When a C atom (bonded to O and 2 C, and to Si of the surface) of intact adsorbed hexafluoroacetylacetone (enol) on clean C54-TiSi2(001) slab (surface coverage 0.64 nm⁻²) is calculated with r2SCAN on r2SCAN+rVV10 geometries (remark: the thin slab distorts; the surface is metastable, as it has a lower form), the net Bader charge of the carbon atom in the ground state is 0.02 e, the Bader charge on C in the core-hole state, including the charge of the hole is -0.67 e and the extra electrons in the adsorbate's Bader volumes with the core hole relative to the ground state (overestimate of charge transfer) is 0.51.
We ran r2SCAN on r2SCAN+rVV10 geometries on a C atom (in C14H17Ru; bonded to H and 2 C, and to Ir of the surface; one of 2 alike) of reacted Ru(EtCp)2 (split into C14H17Ru (on Ir) and H (on Ir)) on bare Ir(111) (coverage 0.98 per nm²) (remark: other products may be lower) and found that its net Bader charge of the carbon atom in the ground state is -0.07 e, its Bader charge on C in the core-hole state, including the charge of the hole is -1.16 e, its extra electrons in the adsorbate's Bader volumes with the core hole relative to the ground state (overestimate of charge transfer) is 0.96 and its initial-state ΔBE(C 1s) range across like atoms (max − min) is 0.25 eV.
We ran r2SCAN on r2SCAN+rVV10 geometries on a C atom (bonded to 2 H and 2 C) of intact adsorbed EtCOOH on clean TiN(100) (surface coverage 0.86 nm⁻²) (remark: at best metastable, as a reacted form is lower) and found that its net Bader charge of the carbon atom in the ground state is 0.09 e.
When a C atom (in C4H11OSi; bonded to 3 H and C) of reacted SiMe3(OEt) (split into C4H11OSi (on Ru) and CH3 (on Ru)) on bare Ru(0001) slab (surface coverage 0.99 nm⁻²) is calculated with r2SCAN on r2SCAN+rVV10 geometries (remark: other products may be lower; the hole is probably overscreened in this small cell; a charge-transfer final state, so the main line may lie higher), the Bader charge on C in the core-hole state, including the charge of the hole is -1.10 e and the extra electrons in the adsorbate's Bader volumes with the core hole relative to the ground state (overestimate of charge transfer) is 0.53.
When a C atom (bonded to F and 2 C, and to Ru of the surface; one of 2 alike) of intact adsorbed hexafluorobutadiene on clean RuAl(110) (surface coverage 1.00 nm⁻²) is calculated with r2SCAN on r2SCAN+rVV10 geometries (remark: at best metastable, as a reacted form is lower), the net Bader charge of the carbon atom in the ground state is 0.51 e, the Bader charge on C in the core-hole state, including the charge of the hole is -0.52 e and the extra electrons in the adsorbate's Bader volumes with the core hole relative to the ground state (overestimate of charge transfer) is 0.91.
We ran r2SCAN on r2SCAN+rVV10 geometries on a C atom (in C10H23MoN3; bonded to 3 H and N) of the adsorbed product of the step O-Mo(NtBu)2(NMe2)* + O → O-Mo(NtBu)2(NMeCH2)* + OH (earlier: Mo(NtBu)2(NMe2)2 binds at O-H and loses NMe2 as HNMe2) on OH-terminated α-cristobalite SiO2(101) bearing 4.9 single Si–OH groups per square nanometer (surface coverage 0.61 nm⁻²) (remark: the product may have lower forms) and found that its net Bader charge of the carbon atom in the ground state is 0.33 e, its Bader charge on C in the core-hole state, including the charge of the hole is -0.79 e and its extra electrons in the adsorbate's Bader volumes with the core hole relative to the ground state (overestimate of charge transfer) is 0.11.
When a C atom (in C6H15O3Si; bonded to 3 H and C; one of 3 alike) of reacted Si(OEt)4 (split into C6H15O3Si (on Mo and O) and C2H5O (on Mo)) on Mo(110)-(2×1) with 0.5 ML of O in threefold hollow sites (surface coverage 0.89 nm⁻²) is calculated with r2SCAN on r2SCAN+rVV10 geometries (remark: other products may be lower; the hole is probably overscreened in this small cell; a charge-transfer final state, so the main line may lie higher), the Bader charge on C in the core-hole state, including the charge of the hole is -1.14 e and the extra electrons in the adsorbate's Bader volumes with the core hole relative to the ground state (overestimate of charge transfer) is 0.42.
When a C atom (bonded to 3 H and S) of intact adsorbed MeSO3H on bare Cu(111) slab (surface coverage 1.14 nm⁻²) is calculated with r2SCAN on r2SCAN+rVV10 geometries, the net Bader charge of the carbon atom in the ground state is -0.22 e, the Bader charge on C in the core-hole state, including the charge of the hole is -1.20 e and the extra electrons in the adsorbate's Bader volumes with the core hole relative to the ground state (overestimate of charge transfer) is 0.34.
We ran r2SCAN on r2SCAN+rVV10 geometries on a C atom (bonded to 4 F) of intact adsorbed CF4 on clean α-Al2O3(0001) slab (surface coverage 0.73 nm⁻²) (remark: less sure, as electrons probably drifted into a level that the hole pulls down) and found that its Bader charge on C in the core-hole state, including the charge of the hole is 1.50 e and its extra electrons in the adsorbate's Bader volumes with the core hole relative to the ground state (overestimate of charge transfer) is 0.21.
We ran r2SCAN on r2SCAN+rVV10 geometries on a C atom (bonded to H and 2 C; C-C 1.39 Å; the higher in binding energy of 2 such; one of 2 alike) of gaseous benzenethiol (PhSH) (free molecule) and found that its net Bader charge of the carbon atom in the ground state is -0.04 e and its Bader charge on C in the core-hole state, including the charge of the hole is -1.23 e.
When a C atom (bonded to H, N and C) of intact adsorbed pyridine on bare W(110) slab (surface coverage 0.88 nm⁻²) is calculated with r2SCAN on r2SCAN+rVV10 geometries, the net Bader charge of the carbon atom in the ground state is 0.26 e, the Bader charge on C in the core-hole state, including the charge of the hole is -0.81 e and the extra electrons in the adsorbate's Bader volumes with the core hole relative to the ground state (overestimate of charge transfer) is 0.84.
We ran r2SCAN on r2SCAN+rVV10 geometries on a C atom (bonded to 2 F and C, and to O of the surface) of intact adsorbed hexafluorobutadiene on hydroxylated m-HfO2(-111) slab with 2.3 singly coordinated and 2.3 bridge-bonded OH groups per nm² of surface (surface coverage 0.76 nm⁻²) (remark: a bond of the surface opens) and found that its net Bader charge of the carbon atom in the ground state is 1.75 e, its Bader charge on C in the core-hole state, including the charge of the hole is 0.72 e and its extra electrons in the adsorbate's Bader volumes with the core hole relative to the ground state (overestimate of charge transfer) is 0.77.
We ran r2SCAN on r2SCAN+rVV10 geometries on a C atom (in C2H6Ga; bonded to 3 H and Ga; one of 2 alike) of reacted GaMe3 (split into C2H6Ga (on Al) and CH3 (on Al)) on bare Al(111) slab (surface coverage 0.91 nm⁻²) (remark: other products may be lower) and found that its net Bader charge of the carbon atom in the ground state is -0.40 e, its Bader charge on C in the core-hole state, including the charge of the hole is -1.20 e and its extra electrons in the adsorbate's Bader volumes with the core hole relative to the ground state (overestimate of charge transfer) is 0.70.
We ran r2SCAN on r2SCAN+rVV10 geometries on a C atom (bonded to 3 H and N; one of 2 alike) of intact adsorbed SiMe3(NMe2) on uncovered, distorted (100) face of TaN in its cubic phase (surface coverage 0.65 nm⁻²) (remark: the thin slab distorts; the surface is metastable, as it has a lower form; at best metastable, as a reacted form is lower; the hole is probably overscreened in this small cell) and found that its Bader charge on C in the core-hole state, including the charge of the hole is -0.83 e and its extra electrons in the adsorbate's Bader volumes with the core hole relative to the ground state (overestimate of charge transfer) is 0.45.
When a C atom (bonded to 3 H and Al, and to Rh of the surface; one of 2 alike) of intact adsorbed AlMe3 on bare Rh(111) slab (surface coverage 1.01 nm⁻²) is calculated with r2SCAN on r2SCAN+rVV10 geometries, the net Bader charge of the carbon atom in the ground state is -0.44 e, the Bader charge on C in the core-hole state, including the charge of the hole is -1.23 e and the extra electrons in the adsorbate's Bader volumes with the core hole relative to the ground state (overestimate of charge transfer) is 0.68.
We ran r2SCAN on r2SCAN+rVV10 geometries on a C atom (in C4H12HfN2; bonded to 3 H and N; one of 4 alike) of the adsorbed product of the step O-H* + O-Hf(NMe2)3* → (O)2Hf(NMe2)2* + HNMe2 (earlier: Hf(NMe2)4 binds at O-H and loses NMe2 as HNMe2) on hydroxylated hexagonal La2O3(0001), with 10.0 OH per nm² (coverage 0.83 per nm²) (remark: one of several forms of this termination; the surface is metastable, as it has a lower form; the product may have lower forms; a little less sure, as it converged slowly) and found that its Bader charge on C in the core-hole state, including the charge of the hole is -0.73 e and its extra electrons in the adsorbate's Bader volumes with the core hole relative to the ground state (overestimate of charge transfer) is 0.14.